Simulation summary

| formula | case | method | remark | result |
|---|---|---|---|---|
| an O vacancy near the interface of amorphous SiO2 on β-Ga2O3(-201) | 5.8 Å into the amorphous SiO2 from interface 2, at a site bonded to 2 Si, Fermi level at the VBM of β-Ga2O3, against O2 molecules | HSE06 | one site in one model; not checked against measurements | formation energy for a defect charge of 0 5.89 eV |
| reaction SiH3N(CH3)2* → SiH2N(CH3)2* + H* on Si-terminated IrSi(011) (axes b < a < c) precovered with 3.8 PF3 per nm² | lateral cell area: 1.57 nm² | RPBE//rev-vdW-DF2 | the layer rearranges into a higher form than its reference, and a lower one may exist; the clean surface's value is doubtful | transition-state destabilisation relative to the clean surface, both energies referenced to the gas (positive = less stable) 1.70 eV |